DFT results

TiTa$_2$W$_5$ (Pm, no. 6)
functional: r2SCAN+SOC
N(E) within ~0.2 eV of E$_F$: 0.813 states/eV per atom